Calculated properties

[DFT (r2SCAN)] monoclinic hafnium oxide (P21/c), defect pair of F at the O position and La at the Hf position: lowest energy found relative to the nearest pair (charge 0, 3.57 Å apart) = 0.29 eV, lowest energy found relative to the nearest pair (charge 0, 3.73 Å apart) = 0.39 eV, lowest energy found relative to the nearest pair (charge 0, 3.92 Å apart) = 0.33 eV, lowest energy found relative to the nearest pair (charge 0, 4.28 Å apart) = 0.35 eV, lowest energy found relative to the nearest pair (charge 0, 4.52 Å apart) = 0.34 eV, lowest energy found relative to the nearest pair (charge 0, 4.77 Å apart) = 0.29 eV
[DFT (r2SCAN)] rhombohedral LaAlO3 (R-3c), N on O's site next to N on O's site: lowest energy found relative to the nearest pair (charge -2, 3.57 Å apart) = -0.09 eV, lowest energy found relative to the nearest pair (charge -2, 4.03 Å apart) = -0.12 eV, lowest energy found relative to the nearest pair (charge -2, 4.56 Å apart) = -0.06 eV, lowest energy found relative to the nearest pair (charge -2, 4.74 Å apart) = -0.08 eV, lowest energy found relative to the nearest pair (charge -2, 4.93 Å apart) = -0.08 eV, lowest energy found relative to the nearest pair (charge -2, 5.36 Å apart) = -0.07 eV
[DFT (r2SCAN)] gallium arsenide, defect pair of a Ga-on-As antisite and Si at the As position: lowest energy found relative to the nearest pair (charge -3, 5.67 Å apart) = -0.18 eV
[DFT (r2SCAN)] diamond (carbon), defect pair of substitutional Be and substitutional Ge: lowest energy found relative to the nearest pair (charge -2, 2.52 Å apart) = -1.67 eV, lowest energy found relative to the nearest pair (charge -2, 2.95 Å apart) = -1.65 eV, lowest energy found relative to the nearest pair (charge -2, 3.56 Å apart) = -1.39 eV
[DFT (r2SCAN)] magnesium oxide, defect pair of F at the O position and N at the O position: lowest energy found relative to the nearest pair (charge 0, 4.21 Å apart) = 0.13 eV
[DFT (r2SCAN)] rutile tin dioxide (P42/mnm), defect pair of Ta at the Sn position and a Sn-site vacancy (remark: Ta_Sn–v_Sn can rearrange into a lower defect): lowest energy found relative to the nearest pair (charge -3, 4.76 Å apart) = 1.88 eV
[DFT (r2SCAN)] silicon, defect pair of substitutional Ge and substitutional Sn: lowest energy found relative to the nearest pair (charge 0, 3.85 Å apart) = 0.03 eV, lowest energy found relative to the nearest pair (charge 0, 4.52 Å apart) = 0.01 eV, lowest energy found relative to the nearest pair (charge 0, 5.45 Å apart) = 0.01 eV
[DFT (r2SCAN)] diamond-cubic Ge (Fd-3m), Al on Ge's site next to N on Ge's site: lowest energy found relative to the nearest pair (charge 0, 4.01 Å apart) = 1.00 eV, lowest energy found relative to the nearest pair (charge 0, 4.71 Å apart) = 1.13 eV, lowest energy found relative to the nearest pair (charge 0, 5.68 Å apart) = 1.11 eV
[DFT (r2SCAN)] alpha-alumina, defect pair of Y at the Al position and Zn at the Al position: lowest energy found relative to the nearest pair (charge -1, 3.85 Å apart) = 0.00 eV
[DFT (r2SCAN)] gallium nitride, defect pair of C at the N position and Ge at the Ga position: lowest energy found relative to the nearest pair (charge 0, 3.23 Å apart) = 0.57 eV, lowest energy found relative to the nearest pair (charge 0, 3.73 Å apart) = 0.58 eV, lowest energy found relative to the nearest pair (charge 0, 3.74 Å apart) = 0.58 eV, lowest energy found relative to the nearest pair (charge 0, 4.54 Å apart) = 0.60 eV
[DFT (r2SCAN)] 4H-SiC (P63mc), F on C's site next to vanadium (V, which isn't a vacancy) on Si's site (remark: F_C–V_Si(+4) may not be converged): lowest energy found relative to the nearest pair (charge +4, 3.15 Å apart) = 0.83 eV, lowest energy found relative to the nearest pair (charge +4, 3.61 Å apart) = 0.75 eV, lowest energy found relative to the nearest pair (charge +4, 4.4 Å apart) = 0.61 eV
[DFT (r2SCAN)] monoclinic zirconia, defect pair of Sc at the Zr position and an O-site vacancy: lowest energy found relative to the nearest pair (charge +1, 3.61 Å apart) = 0.46 eV, lowest energy found relative to the nearest pair (charge +1, 3.75 Å apart) = 0.51 eV, lowest energy found relative to the nearest pair (charge +1, 3.96 Å apart) = 0.47 eV, lowest energy found relative to the nearest pair (charge +1, 4.31 Å apart) = 0.47 eV, lowest energy found relative to the nearest pair (charge +1, 4.57 Å apart) = 0.47 eV, lowest energy found relative to the nearest pair (charge +1, 4.81 Å apart) = 0.49 eV
[DFT (r2SCAN)] zinc telluride, defect pair of Al at the Zn position and Al at the Zn position: lowest energy found relative to the nearest pair (charge +2, 6.11 Å apart) = -0.11 eV
[DFT (r2SCAN)] zinc-blende Si0.5Ge0.5, defect pair of As at the Si position and P at the Si position, ordered alloy structure (remark: As_Si–P_Si can rearrange into a lower defect): lowest energy found relative to the nearest pair (charge +2, 5.55 Å apart) = -0.07 eV
[DFT (r2SCAN)] disilicon dinitride oxide (Cmc21), defect pair of C at the N position and a N-on-O antisite: lowest energy found relative to the nearest pair (charge -2, 3.89 Å apart) = -0.11 eV
[DFT (r2SCAN)] aluminum nitride, defect pair of Ge at the Al position and an Al-site vacancy: lowest energy found relative to the nearest pair (charge -2, 4.37 Å apart) = 0.47 eV
[DFT (r2SCAN)] beta-Ga2O3 (C2/m), S on O's site next to Zr on Ga's site: lowest energy found relative to the nearest pair (charge +1, 3.53 Å apart) = -0.67 eV, lowest energy found relative to the nearest pair (charge +1, 3.65 Å apart) = -0.80 eV, lowest energy found relative to the nearest pair (charge +1, 4.4 Å apart) = -0.43 eV
[DFT (r2SCAN)] zinc-blende InP (F-43m), Mg on In's site next to O on P's site: lowest energy found relative to the nearest pair (charge 0, 4.9 Å apart) = 0.67 eV
[DFT (r2SCAN)] zinc oxide, defect pair of In at the Zn position and an O-site vacancy: lowest energy found relative to the nearest pair (charge +3, 3.23 Å apart) = -0.41 eV, lowest energy found relative to the nearest pair (charge +3, 3.79 Å apart) = -0.57 eV, lowest energy found relative to the nearest pair (charge +3, 4.57 Å apart) = -0.57 eV
[DFT (r2SCAN)] sphalerite (zinc sulfide), defect pair of Al at the Zn position and Cl at the S position (remark: Al_Zn–Cl_S(+2) is lower with its parts further apart): lowest energy found relative to the nearest pair (charge +2, 4.47 Å apart) = -0.28 eV
[DFT (r2SCAN)] BN (F-43m), C on N's site next to a vacancy of N (remark: C_N–v_N can rearrange into a lower defect): lowest energy found relative to the nearest pair (charge +2, 3.61 Å apart) = 0.73 eV
[DFT (r2SCAN)] bixbyite indium oxide (Ia-3), defect pair of Ge at the In position and N at the O position: lowest energy found relative to the nearest pair (charge 0, 4.01 Å apart) = 0.30 eV, lowest energy found relative to the nearest pair (charge 0, 4.11 Å apart) = 0.16 eV, lowest energy found relative to the nearest pair (charge 0, 4.55 Å apart) = 0.23 eV
[DFT (r2SCAN)] cadmium telluride, defect pair of Ag at the Cd position and As at the Te position: lowest energy found relative to the nearest pair (charge -2, 5.44 Å apart) = -0.28 eV
[DFT (r2SCAN)] gallium phosphide, defect pair of Mg at the Ga position and Te at the P position: lowest energy found relative to the nearest pair (charge 0, 4.52 Å apart) = 0.18 eV